First-principles data

| Crystal | Space group | Functional | Result | experimental value |
|---|---|---|---|---|
| rutile vanadium dioxide | - | LDA | calculated band gap 0.00 eV | VO2 (phase not stated): optical gap = 0.6 eV (semiconducting low-temperature phase, approximate, gradual absorption edge, optical absorption) |
| trigonal AlCuNiZr | P-3m1 | EAM (force field) | bulk modulus 106 GPa | - |